Calculated properties

compound & space group & functional & n_PBEsol & Δn (PBEsol) \\
\hline
Nb6V3O11 & P-3m1 & PBEsol, on the structure from r2SCAN+U, of the electrons alone, at long wavelengths & 4.564 & 0.411 \\